Computed values

Rb2InMnP2 [Cmce] was studied in GGA-PBE, where its formation energy equals -0.26 eV per atom.

AlPd6Au [P4/mmm] was studied in SevenNet-0 (machine-learned potential), where its elastic constant C44 equals 53.25 GPa.

ZrNiSi2 [Pmc2_1] was studied in GGA-PBEsol, where its volume equals 14.7 Å³ per atom.

Sr2ZrSnO6 [P4/mmm] was studied in DFT-LDA, where its formation energy equals -3.15 eV per atom.

GdZnTl [P6_3/mmc] was studied in GGA-PBEsol, where its lattice constant a equals 4.678 Å, its lattice constant c equals 7.142 Å, its density equals 10.48 g/cm³, its mean distance to the nearest neighbour equals 2.880 Å, its shortest distance from Tl to its first shell of neighbours equals 2.701 Å and its longest distance from Tl to its first shell of neighbours equals 2.701 Å.

Within BLYP, Al3Cu2 [P-3m1] is found to have a density of states within about 0.2 eV of the Fermi level of 0.272 states/eV per atom.

HgAsNI2 [Amm2] (using the HgPNI2 cell parameters) was studied in rev-vdW-DF2, where its mean distance to the nearest neighbour equals 2.298 Å and its mean distance from the As site to its first shell of neighbours equals 1.639 Å.

ScGa2Al5N8 [P-42m] was studied in GGA-PBE, where its electron effective mass equals 0.39 electron masses.